Calculated properties

formula & case & method & remark & isotropic component of the aluminum-27 hyperfine interaction [MHz] & axial part b of the aluminum-27 hyperfine interaction (A∥ = A$_{iso}$ + 2b) [MHz] \\
\hline
wurtzite aluminum nitride & Li-vacancy pair (Li$_{Al}$–Va$_{N}$), charge 0, spin 1/2, about Cs symmetry, nucleus: Al with 3 N at 1.84 to 1.85 Å, with the most spin, mean of 2 alike & r2SCAN on HSE06 geometries & the isotropic part lacks core polarization & 104 & 15.4 \\